Computed values

At the r2SCAN+rVV10 level, C₃₀H₂₂Co₂N₄O₁₀ [No. 2] shows a net magnetization of 0.0 μB per atom.
At the r2SCAN+U+rVV10 level, K₅VI₈ [No. 65] shows a net magnetization of 0.1 μB per atom.
At the r²SCAN level, CoFeRhSe₄ [No. 91] shows a net magnetization of 0.0 μB per atom.
At the r²SCAN level, Mg₂Ru₅AlB₂ [No. 127] shows a net magnetization of 0.3 μB per atom.
At the r²SCAN level, Zn2MnWN4 [I-42m] shows a net magnetization of 0.0 μB per atom.
At the r²SCAN level, Li₃NpTi₂S₆ [No. 2] shows a net magnetization of 0.5 μB per atom.
According to r²SCAN, Li₃Ca₂US₆ [No. 12] has a net magnetization of 0.0 μB per atom.
At the r2SCAN+rVV10 level, CsK2OsBr8 [P2/m] shows a net magnetization of 0.0 μB per atom.
According to r2SCAN+U, Ac₃WO₇ [No. 63] has a net magnetization of 0.0 μB per atom.
According to r2SCAN+rVV10, CsU2S4 [P2/m] has a net magnetization of 0.7 μB per atom.
At the r²SCAN level, Fe₁₉Ge₁₂ [No. 5] shows a net magnetization of 1.5 μB per atom.
According to r²SCAN, Y₄CoPd₃ [No. 123] has a net magnetization of 0.0 μB per atom.
At the r²SCAN level, CdMnSnS4 [Imma] shows a net magnetization of 0.0 μB per atom.
According to r2SCAN+U, Sr₄LaMn₅O₁₃ [No. 10] has a net magnetization of 0.0 μB per atom.
At the r2SCAN+rVV10 level, K₂Mn₃Te₄ [No. 72] shows a net magnetization of 0.0 μB per atom.
According to r²SCAN, Hf2FeNiIr2Al2 [P-4m2] has a net magnetization of 0.0 μB per atom.
According to r²SCAN, Ag₂NiMn₂S₆ [No. 12] has a net magnetization of 0.0 μB per atom.
According to r2SCAN+U+rVV10, AgFe₂Br₆Cl₂ [No. 2] has a net magnetization of 0.0 μB per atom.
At the r2SCAN+rVV10 level, Rb3PaU2As6 [C2/m] shows a net magnetization of 0.0 μB per atom.
According to r2SCAN+U, CsCaUCl₆ [No. 163] has a net magnetization of 0.3 μB per atom.
At the r²SCAN level, Ba2YbSeO6 [Fm-3m] shows a net magnetization of 0.0 μB per atom.
According to r2SCAN+U, CrP4O11 [P21/c] has a net magnetization of 0.0 μB per atom.
According to r2SCAN+U+rVV10, TlFeBr5 [P-1] has a net magnetization of 0.0 μB per atom.
At the r²SCAN level, NbCrFe [No. 74] shows a net magnetization of 0.0 μB per atom.